With r²SCAN, we obtain for Sc5MgSi [Pbcm, #57] a calculated bandgap energy of 0.00 eV.

With HSE, we obtain for K3Mn5Al2Ti2O18 [P1, #1] a calculated bandgap energy of 2.40 eV.